Simulation summary

amorphous SiO$_{2}$ film surface with an areal OH density of 4.1/nm², reaction O-[C3H9Si]* + InCp → O-In* + [C3H9Si]C5H5 (InCp = (cyclopentadienyl)indium) at a full inhibitor layer of (dimethylamino)trimethylsilane (bound by SiMe3(NMe2) + H* → SiC3H9* + C2H7N; 2.8 per nm²), less one molecule per cell,, 1.45 nm² surface unit cell, gas-phase pressure of 10 Pa by transition-state theory on ωB97M-V//r2SCAN+rVV10 (remark: not checked against measurements; one patch of a glass that a learned potential made; the slab has a lower form; with estimated vibrations) → lg(r$_{net}$ / s⁻¹) per site, competing pathways excluded, T = 150 °C -23.9, lg(r$_{net}$ / s⁻¹) per site, competing pathways excluded, T = 250 °C -19.2, lg(r$_{net}$ / s⁻¹) per site, competing pathways excluded, T = 350 °C -16.0